Computed values

r2SCAN meta-GGA gives vacancy-mediated Re diffusion in C1 Nb1 (Fm-3m, no. 225) (substitutional on the Nb site, paired with V_Nb) a QTAIM charge of Re in the ground-state configuration of 1.30 e, a magnetic moment of the rhenium atom in the minimum-energy configuration of 0 μ_B, a relaxation volume in the lowest-energy state of -5.6 Å3 and a closest Re-C contact in the lowest-energy structure of 2.03 angstrom.
r2SCAN+rVV10 gives single Re atom on freestanding 1H-phase WS2 monolayer with both S atoms removed from each of two neighbouring columns (adsorbed state, relaxed) a Re Bader charge of -0.06 e, a Hirshfeld-partitioned spin magnetization on Re of 0.80 μ_B, a net magnetic moment (spin) of 1 μ_B, a shortest Re–W interatomic distance of 2.35 angstrom and a shortest Re–S interatomic distance of 2.39 angstrom.